Simulation summary

Compound & Space group & Case & Theory & Remark & Length of the most stretched Al–Al bond at 35% tensile strain [Å] & Length of the most stretched Al–Al bond at 37.5% tensile strain [Å] & Length of the most stretched Al–Al bond at 40% tensile strain [Å] \\
\hline
Al & Fm-3m & relaxed [100] tensile loading at a fixed hydrostatic pressure of 4 GPa, with the pressurized crystal as the stress and strain reference & r2SCAN meta-GGA & past the first instability in r2SCAN & 3.251 & 3.290 & 3.329 \\